Calculations on monoclinic Po2Te3 (C2/m) with r²SCAN+rVV10 yield a spin polarisation of the current, negative for the minority spin of 0.00 %, a root-mean-square Fermi velocity of 12.87 10⁵ m/s, a lowest plasma frequency of any direction of 1.87 eV, a resistivity times mean free path of 15.3 10⁻¹⁶ Ω m², a resistivity times mean free path, along the best axis of 9.9 10⁻¹⁶ Ω m² and a resistivity times mean free path, along the worst axis of 143.2 10⁻¹⁶ Ω m².

With Meep, on r²SCAN, we obtain for cubic Mg3SnN (Pm-3m) a wire-grid extinction ratio at 365 nm of 24.2 dB and a wire-grid transmittance at 365 nm of 66 %.

With r²SCAN, of the electrons alone, at long wavelengths, we obtain for orthorhombic MgAl2GeN4 (Pmn2_1) a birefringence of 0.044 and a refractive index of 2.100.

With r²SCAN+rVV10, we obtain for trigonal NaYCd2Te4 (P-3m1) a shear modulus of 14 GPa and a Young's modulus of 36 GPa.

Calculations on the (10-2) surface of TlInGaI3 (P21/m) with r²SCAN+rVV10 yield a surface energy of 0.3 J/m².

With r²SCAN, we obtain for the (201) surface of Ti2Mo2C3 (C2/m) a work function of 3.9 eV.

Calculations on monoclinic TiSn6O8 (P2_1/c) with r²SCAN yield a shear modulus of 24 GPa and a Young's modulus of 57 GPa.

Calculations on cubic YbS2 (Pa-3) with r²SCAN yield an energy of formation of -1.5 eV per atom.